First-principles data

Task: estimate the RPBE//r²SCAN+rVV10 result for the etch step *PdBr + *Br → PdBr2(g) (the Pd is an adatom, and takes Br from the terrace) on Pd(111) with a terrace Br coverage of 3.8 nm⁻² (surface unit cell of 1.05 nm²) (remark: not checked against measurements; its electronic state is in doubt; the open-shell product is less sure; the saddle may be that of another motion).
Answer: largest cumulative energy rise from any state to a later one on the reaction and desorption pathway 1.98 eV

Task: estimate the RPBE ΔSCF on r²SCAN+rVV10 geometries result for a C atom (in CH3; bonded to 3 H, and to 2 Mo of the surface) of reacted Hf(MeCp)2Me(OMe) (split into C13H17HfO (on Mo and O) and CH3 (on Mo)) on Mo(110)-(2×1) with 0.5 ML of O in threefold hollow sites (adsorbed at an areal density of 0.55/nm²) (remark: its lab check passed, but had no case like this; other products may be lower).
Answer: C 1s core-level binding energy (CLBE, Fermi-level reference, aligned to one measured peak) 283.56 eV

Task: estimate the r²SCAN-D4/SMD//B3LYP-D4 result for the aqueous cleavage of the Ge-Ge bond of Ge(GeH3)(OH)2-GeH3 (a cluster model of germanium) by HF2⁻ (no further explicit waters, etchant at 1 mol/L, associative path) (remark: this method missed its lab check; the vibrations don't confirm a saddle; with so few waters the separated reactants lie too high, so the etchant seems too reactive).
Answer: Gibbs free energy of TS2 (Ge–Ge bond cleavage) relative to the separated reactants at 25 °C 93.5 kJ/mol

Task: estimate the r²SCAN+rVV10 result for the band of the Si-O stretch of OH bonded to Si (one mode per cell) at the reacting site after the step O-H* + MoO2Cl2 → O-MoO2Cl* + HCl on Si(100)-(2×1), with one OH and one H on each dimer, and every OH on the same side of the row (1.2 nm² cell) (remark: the product may have lower forms).
Answer: harmonic frequency 795 1/cm and harmonic freq. (deuterated, H → D) 796 1/cm

Task: estimate the r²SCAN+rVV10 result for single Sr atom on S-deficient freestanding monolayer 1H-WS2, two neighbouring S atoms removed from the top surface (remark: this method missed its lab check).
Answer: adsorption energy at the most stable site, relative to the isolated atom (positive = bound) 4.11 eV, penetration transition-state energy vs. free atom 5.16 eV, most favorable site energy measured from bulk strontium -2.13 eV, energy at the through-sheet saddle point with respect to bulk strontium 7.14 eV, energy of the lowest-energy site referenced to the adatom on the pristine sheet -2.85 eV and relative energy of the pass-through transition state (zero: adatom on pristine sheet) 6.42 eV

Task: estimate the r²SCAN result for Co substituting for Al at the RuAl(110)/Si-terminated 3C-SiC(111) coincidence interface (substitutional at the Al site under greatest compression, 1.64 nm² per solute, 13:20 supercell matching, rotation 16.1°, in-plane strain in SiC of 0.8% and -1.3%) (remark: not checked against measurements; an idealized interface, with no sites tried inside the SiC).
Answer: segregation energy relative to a substitutional site in bulk RuAl (negative = favorable segregation) -0.01 eV

Q: What does LAK on r²SCAN geometries give for an O atom (bonded to 3 In and 1 Zn; 3.72 Å from the defect) at an O vacancy (charge +2; the missing O was bonded to 3 In; nearest metals In at 2.1 Å, In at 2.5 Å, In at 2.8 Å, Zn at 3.0 Å and Zn at 3.3 Å) in a-InZnO (In:Zn = 2:1) (remark: such values missed their lab check; a learned potential made the glass; includes a lasting rearrangement of the glass)?
A: The ¹⁷O C_Q is 3.11 MHz.

Task: estimate the HSE06 ΔSCF on r²SCAN+rVV10 geometries result for a surface O atom (bonded to Si, and to Si of the adsorbate; level with the adsorbate-free surface's top heavy atom) beside the adsorbed product of the step O-H* + Si2Cl6 → O-Si(SiCl3)Cl2* + HCl (SiCl3 = trichlorosilyl) on Si0.5Ge0.5(100) with Si–OH and Ge–H on every dimer, alternating sides along the dimer row (adsorbed at an areal density of 0.82/nm²) (remark: its lab check passed, but had no case like this; one random arrangement of the alloy; the product may have lower forms).
Answer: O 1s core ionization energy (relative to the vacuum level of the surface with no adsorbate, calibrated using one experimental peak) 536.42 eV

Q: What does DD-PBE0 on HSE06 geometries give for W on Al's site in wurtzite AlN [P63mc] (charge -1, spin 2, about Cs symmetry, nucleus: Al with 4 N at 1.85 to 1.90 Å, 3.17 Å from the atom with the most spin, mean of 2 alike) (remark: sensitive to the k-mesh; the isotropic part lacks core polarization)?
A: The ²⁷Al Fermi contact coupling A_iso is 7.99 MHz and the ²⁷Al dipolar hyperfine coupling b (A∥ = a_iso + 2b) is 0.58 MHz.

Task: estimate the HSE06 result for a Si dangling bond (backed by three Si, a centre of the Pb family) with added Cl near the interface of SiO2 on strained Si0.75Ge0.25(110), lattice-matched in-plane to Si (within Si0.75Ge0.25, 0.8 Å from interface no. 2) (remark: one site in one model).
Answer: total spin magnetization in charge state 0 0.00 μ_B, minimum bond length at the Cl atom (Cl–Si bond), charge state 0 2.043 Å and IAO charge on the chlorine atom (q = 0) -0.24 e

Q: What does r²SCAN on r²SCAN+rVV10 geometries give for the reaction Si-O + HCl → Si-Cl + H-O of one molecule with one Si-O bond in x = 1.75 composition of a-SiOₓ modeled by Si40O70 (at one 1.64 Å bond picked for a low product, with the attacked Si bonded to 3 O and 1 Si, and the leaving O to 2 Si at an angle of 139° to the bond) (remark: not checked against measurements; the glass is a bond-switching model)?
A: The encounter complex energy relative to the infinitely separated molecule and glass is 0.94 eV.

Q: What does r²SCAN with HSE06 band edges give for Co_{Al} in monoclinic Al7BN8 [Cm] (chemically ordered alloy, 4b site, 4 N neighbors, mean bond length 1.90 Å) (remark: less sure for a partly filled d or f shell; an unsure finite-size correction; the host's gap may be too narrow; this method missed its lab check)?
A: The (3+/2+) thermodynamic transition level above the valence band edge is 0.51 eV and the (3+/2+) thermodynamic transition level below the conduction band edge is 4.58 eV.

Task: estimate the HSE06 ΔSCF result for an N atom (bonded to 3 Si at 1.70 to 1.85 Å; 1.9 Å from the defect's centre; 3.6 Å into the amorphous Si3N4 from the interface at the N face (000-1) of GaN) at a Si dangling bond (backed by three N) (charge -1; 5.2 Å into the amorphous Si3N4 from the interface at the N face (000-1) of GaN) in a stack of Si3N4 on the polar faces of GaN (remark: atoms' shifts narrowly missed their lab check; one small model of the interface).
Answer: N 1s chemical shift relative to the same atom in the absence of the defect -1.37 eV

Task: estimate the optB88-vdW//rev-vdW-DF2 result for the Zr(CH3)2* → Zr(CH3)* + CH3* step on Al-terminated D0₂₃ ZrAl3(110) (remark: this method puts whole depositions too far uphill).
Answer: energy change of the surface reaction, each species adsorbed on its own 0.42 eV

Q: What does LAK with a full core hole on r²SCAN geometries give for an O atom (neighbours Ga at 1.86 Å (which has 4 O), Ga at 1.88 Å (4 O), Zn at 1.95 Å (4 O); 2.94 Å from the defect) at an O vacancy (charge +2; the missing O was bonded to 2 Ga and 1 Zn; nearest metals Ga at 2.3 Å, Ga at 2.5 Å, Ga at 2.6 Å, Zn at 3.1 Å and Ga at 3.4 Å) in amorphous Ga-Zn oxide (Ga:Zn = 2:1) (1 eV broadening, energy scale calibrated to ZnO's measured peak) (remark: such values missed their lab check; a learned potential made the glass)?
A: The photon energy at which the O K-edge absorption cross section first reaches 0.25 Mb is 532.32 eV, the O K-edge XAS centroid (528–548 eV) is 538.75 eV, the O K-edge XAS peak position (1st of 3 peaks) is 534.0 eV, the E_peak (O K-edge XAS, 2nd of 3 peaks) is 537.3 eV and the energy of the 3rd of 3 absorption maxima at the oxygen K edge is 539.5 eV.

Task: estimate the r²SCAN result for Al_{i} in cubic MgZn3Se4 [P-43m] (ordered alloy) (remark: the guest may have taken a host atom's site).
Answer: QTAIM charge of the Al atom with the defect in the +1 charge state 2.17 e

Q: What does DD-PBE0 on HSE06 geometries give for a nearest-neighbor Al_{B}–B_{N} pair in h-BN (at the measured lattice, charge +3, spin 1/2, about Cs symmetry, nucleus: B with 3 N at 1.56 to 1.57 Å and 1 Al at 2.13 Å, part of the defect and with the most spin)?
A: The a_iso(¹¹B) is 144 MHz, the b(¹¹B) (A∥ = a + 2b) is 34.0 MHz, the CQ(¹¹B) is -0.27 MHz and the site spin magnetisation (Voronoi-cell integration) is 0.495 electrons.

Q: What does r²SCAN ΔSCF on r²SCAN+rVV10 geometries give for a C atom (bonded to 3 H and C; one of 4 alike) of intact adsorbed Hf(NEtMe)4 on bare Ir(111) slab (adsorbed at an areal density of 0.63/nm²) (remark: its lab check passed, but had no case like this; the hole is probably overscreened in this small cell; a charge-transfer final state, so the main line may lie higher)?
A: The C 1s core-level binding energy (CLBE, Fermi-level reference, aligned to one measured peak) is 284.99 eV.

Q: What does HSE06 give for an N vacancy near the interface of SiO2 on Si3N4 (model 2) (3-coordinated site (all Si) in amorphous Si3N4, 1.2 Å away from interface 2) (remark: one site in one model)?
A: The total spin magnetization in charge state 0 is 1 μ_B, the d(Si–Si), shortest across the vacancy in the 0 charge state is 2.36 Å and the maximum Hirshfeld spin moment on a single atom (Si), charge state 0 is 0.47 μ_B.

Task: estimate the RPBE on rescaled r²SCAN geometries result for an unsupported nanowire of diameter 0.58 nm with its axis along [2-1-10], made of trigonal Ta2N [P-3m1] (6-atom Ta4N2 repeat unit) (remark: this method missed its lab check on elements' work functions).
Answer: workfunction ϕ 3.59 eV

Task: estimate the ωB97M-V//ωB97X-D3(BJ) result for the gas-phase reaction Ta(CH3)2Cl3 + HCl → Ta(CH3)Cl4 + CH4.
Answer: Eckart tunneling correction factor for the highest transition state at 100 °C 1.1, Eckart tunneling correction factor for the highest transition state at 200 °C 1.1, Eckart tunneling correction factor for the highest transition state at 300 °C 1.1 and Eckart tunneling correction factor for the highest transition state at 400 °C 1

Task: estimate the r²SCAN+rVV10 result for Ta_{i} in rock salt PbSe [Fm-3m] (remark: the spin is unsure; a lower state may be missing).
Answer: unpaired electron count at charge +5 0.0, unpaired electron count at charge +4 1 and m_loc(Ta), q = +4, PAW-sphere projection 0.30 μ_B

Task: estimate the LDA result for polar o-Hf0.75Zr0.25O2 with 6.25% of the cations replaced by La and 1.56% of the O sites left vacant as compensation (stress-free, one SQS (Hf23Zr7La2O63), homogeneous switching, polar layers become spacers and spacers become polar) (remark: the same calculation in r2SCAN+rVV10 missed its lab check; real films switch at far lower fields).
Answer: forward intrinsic coercive field (maximum-slope estimate from the switching path) 11.8 MV/cm and theoretical intrinsic coercivity from the steepest slope of the polarization-reversal path, backward 5.3 MV/cm

Q: What does r²SCAN give for an O atom (bonded to 3 Zn; to 4 Zn without the defect; 3.80 Å from the defect) at an O vacancy (charge 0; the missing O was bonded to 4 Zn; nearest metals Zn at 1.5 Å, Zn at 1.8 Å, Zn at 1.9 Å, Zn at 2.5 Å and Zn at 3.3 Å) in a-GaZnO (Ga:Zn = 1:5) (remark: such values missed their lab check; a learned potential made the glass)?
A: The ¹⁷O C_Q is -1.84 MHz and the asymmetry parameter η of the electric field gradient tensor is 0.84.

Task: estimate the LC-ωPBE-D3(BJ)/SMD//B3LYP-D4 result for the wet-etch step in which aqueous H3PO4 breaks the Sn-O bond of Sn(OH)3-OIn(OH)2(H2O) (cluster model of an IGZO- or ITO-type oxide of In, Ga, Zn or Sn) (3 additional explicit water molecules, 1 M etchant, pathway in which the metal first binds the incoming group) (remark: this method missed its lab check; the change with temperature is unreliable; the metal has fewer neighbors than in many solids, so may react far more easily than its film; the metal may hold too few waters; ωB97M-V's barriers on metals are below measured ones; forms with a further bridge, which can be much lower, were left out).
Answer: log10 of the Eyring rate constant per bond (s⁻¹) at 80 °C and 1 M etchant 3.5 and log10 of the Eyring rate constant per bond (s⁻¹) at 160 °C and 1 M etchant 5.1

Q: What does rev-vdW-DF2 give for an adlayer of CH on Rh(100) (1.16 nm² cell)?
A: The electron work function at a surface coverage of 10.3 nm⁻² is 4.09 eV, the Bader net charge per adsorbed species (mean) at 10.3/nm² is -0.37 e, the electron work function at a surface coverage of 12.0 nm⁻² is 3.96 eV, the Bader net charge per adsorbed species (mean) at 12.0/nm² is -0.35 e, the electron work function at a surface coverage of 13.8 nm⁻² is 3.83 eV and the Bader net charge per adsorbed species (mean) at 13.8/nm² is -0.34 e.

Q: What does r²SCAN give for Ir on W's site in WN [Pm-3m] (remark: not checked against measurements)?
A: The solution energy of Ir relative to bulk Ir and bulk W is 2.11 eV.

Task: estimate the scalar-relativistic MP2 result for an isolated neutral Re–Os atom pair (head-on impact, CM-frame energies, lowest electronic state obtained) (remark: not checked against measurements; lacks spin-orbit coupling, which matters here).
Answer: minimum approach distance at an energy of 100 eV 1.204 Å

Task: estimate the RPBE at r²SCAN's lattice result for a nearest-neighbor Cu_{Zn}–Li_{i} pair in zincite (ZnO) (charge 0, Cs symmetry, local vibrational mode: the 2nd highest of 7) (remark: its lab check passed, but had no case like this).
Answer: harmonic vibrational frequency 670 1/cm

Q: What does DD-PBE0 on HSE06 geometries give for Os_{Ti} in rutile TiO2 [P42/mnm] (charge +3, spin 1/2, about D2h symmetry, nucleus: O with 3 Ti at 1.93 to 2.00 Å, 3.5 Å from the atom with the most spin, mean of 4 alike) (remark: the sign means little, as η is near 1)?
A: The ¹⁷O NQCC is 1.28 MHz.

Q: What does r²SCAN+rVV10 give for Pca2₁ HfO2:C (3.12% anion-site substitution, 3.12% of O sites vacant for charge compensation) (fully relaxed Hf32C2O60 supercell)?
A: The average volume per cation is 33.07 Å^3 and the average polar distortion amplitude per anion, measured from the fluorite positions is 0.280 Å.

Q: What does PW6B95-D3(BJ)//ωB97X-D3(BJ) give for the reactant complex of the gas-phase oxidative addition CuCp + HI → CuHCpI (spin singlet) (remark: not checked against measurements)?
A: The relative enthalpy at 298 K (vs. separated reactants) is -86.6 kJ/mol.